crystal; symmetry; case; theory; remark; ¹⁷O principal hyperfine coupling constant (smallest in magnitude) [MHz]; ¹⁷O A-tensor eigenvalue of intermediate magnitude [MHz]; ¹⁷O A-tensor eigenvalue of largest magnitude [MHz]; core correction A1c to the ¹⁷O Fermi-contact hyperfine coupling [MHz]
alpha-alumina; -; pair made of an interstitial copper atom and magnesium at the aluminum position, charge -1, spin 1/2, about C3 symmetry, nucleus: O with 4 Al at 1.81 to 2.00 Å, 4.38 Å from the atom with the most spin, mean of 3 alike; HSE06; this charge is never the stable one; -10.7; -10.8; -12.7; 0.20
m-hafnium oxide; -; pair made of an interstitial nitrogen atom and niobium at the hafnium position, charge -1, spin 1/2, about C1 symmetry, nucleus: O with 1 N at 1.43 Å, 1 Nb at 2.00 Å and 3 Hf at 2.44 to 2.86 Å, part of the defect, 2.0 Å from the atom with the most spin; HSE06; this charge is never the stable one; -0.36; -2.64; 6.18; -2.35
monoclinic zirconia; P2₁/c; chromium at the zirconium position, charge -1, spin 3/2, about C1 symmetry, nucleus: O with 1 Cr at 1.93 Å and 2 Zr at 2.02 to 2.14 Å, 1.93 Å from the atom with the most spin; HSE06; -; 1.52; 1.65; 6.81; 0.18